Calculated properties

* Ge(110) covered with 2 atomic planes of ZnS and topped with Pt: DFT-PBEsol log10 of the midgap density of states 13.75 per eV and cm², work of separation 0.965 J m-2
* (110) InP substrate covered with 3 atomic planes of MgSe followed by Pd: DFT-PBEsol log10 of the midgap density of states 13.01 per eV and cm², work of separation 1.11 J m-2
* Ti on 1-plane MgS on InP(110): DFT-PBEsol log10 of the midgap density of states 14.25 per eV and cm², work of separation 1.68 J m-2, Schottky pinning parameter S 0.49
* Ir on 3-plane Si on GaP(110): DFT-PBEsol log10 of the midgap density of states 13.23 per eV and cm², work of separation 2.98 J m-2
* La on 3-plane Si on GaP(110): DFT-PBEsol log10 of the midgap density of states 13.39 per eV and cm², work of separation 2.82 J m-2
* (110) InP substrate covered with 2 atomic planes of MgS followed by Pd: DFT-PBEsol log10 of the midgap density of states 13.39 per eV and cm²
* Si(110) covered with 3 atomic planes of ZnS and topped with Ir: DFT-PBEsol log10 of the midgap density of states 12.75 per eV and cm², work of separation 1.26 J m-2
* Ca/Si(2 ML)/GaP(110): DFT-PBEsol log10 of the midgap density of states 13.58 per eV and cm², work of separation 2.96 J m-2
* Zn/P/2-layer Si/GaP(110): DFT-PBEsol log10 of the midgap density of states 13.43 per eV and cm², work of separation 1.28 J m-2
* Ti/Si(1 ML)/GaP(110): DFT-PBEsol log10 of the midgap density of states 14.09 per eV and cm², work of separation 3.19 J m-2
* (110) GaP substrate covered with 2 atomic planes of BeTe followed by Au: DFT-PBEsol log10 of the midgap density of states 13.50 per eV and cm², work of separation 1.34 J m-2
* (110) GaAs substrate covered with 1 atomic planes of MgS followed by Ti: DFT-PBEsol log10 of the midgap density of states 13.62 per eV and cm², work of separation 1.27 J m-2, Schottky pinning parameter S 0.38